DFT results

ZnGaInO4 (R3m), fluorine substituting for oxygen (next to 3 In and 1 Zn), sublattice concentration 1/16 | DFT-PBE | lattice parameter along the a axis 3.382 Å | unit-cell parameter c 26.31 Å | average nearest-neighbor distance at the 4-coordinate dopant site 2.325 Å | atomic volume change ΔΩ/Ω0 2.350 %
AlN (P-6m2) | rVV10 | lattice parameter along the a axis 3.147 Å | unit-cell parameter c 6.002 Å | mass per unit volume 2.645 g/cm^3 | ⟨dNN⟩ 1.817 Å | average bond length from Al to its 3 closest atoms 1.817 Å; vs measured: AlN (wurtzite, P63mc): density = 3.26 g/cm³ (300 K)
SiGe3 (P-4m2) | DFT-PBEsol | lattice parameter along the a axis 3.963 Å | unit-cell parameter c 5.604 Å
InBP2 (P-4m2) | DFT-PBE | lattice parameter along the a axis 3.593 Å | unit-cell parameter c 5.600 Å | mass per unit volume 4.309 g/cm^3 | ⟨dNN⟩ 2.188 Å | average bond length from P to its 2 closest atoms 2.082 Å
Ni, substitutional iridium atom, sublattice concentration 1/27 | DFT (LDA) | lattice parameter along the a axis 3.444 Å | average nearest-neighbor distance at the 12-coordinate dopant site 2.456 Å | atomic volume change ΔΩ/Ω0 1.735 %
Sn4CuAg11 (Fmm2), arsenic substituting for tin (site 1 of 2), sublattice concentration 1/8 | DFT-PBE | lattice parameter along the a axis 9.549 Å | length of lattice vector b 12.00 Å | unit-cell parameter c 10.57 Å | average nearest-neighbor distance at the 12-coordinate dopant site 2.978 Å | atomic volume change ΔΩ/Ω0 -0.785 %
RuLiF6 (R-3), cobalt substituting for ruthenium, sublattice concentration 1/4 | DFT-PBE | lattice parameter along the a axis 5.234 Å | unit-cell parameter c 13.54 Å | average nearest-neighbor distance at the 6-coordinate dopant site 1.784 Å | atomic volume change ΔΩ/Ω0 -3.215 %
FeMnV2 (P4/mmm), chromium substituting for iron, doped with 25% chromium | DFT-PBE | lattice parameter along the a axis 2.875 Å | unit-cell parameter c 5.737 Å | average nearest-neighbor distance at the 8-coordinate dopant site 2.487 Å | atomic volume change ΔΩ/Ω0 0.067 %